DFT results

Compound, Space group, Case, Method, max. atomic spin moment ms [μB]
PbMn2Cl6, P-31m, "(10-11) surface, 12.4 Å film", r2SCAN+rVV10, 4.553
MnCrIn2O6, P1, -, DFT-PBEsol, 3.413
Ag4BC23F20, Imm2, -, r2SCAN+D4, 0.135
Ca2VO4, -, "(010) film, about 14 Å thick (on the ordered crystal's own axes), with Mg for the outermost Ca", DFT-r2SCAN, 1.032
CuPd3Fe (100), Cmcm, 7.8 Å thick, r2SCAN+rVV10, 3.594
Fe4MnB2P, Fmmm, -, HSE12, 3.132
AgRb2Br3, Pnma, "neutral V_Ag, calculated in a cell of 48 atoms", DFT-r2SCAN, 0.094
MnPdO4, P-1, -, SOGGA, 2.473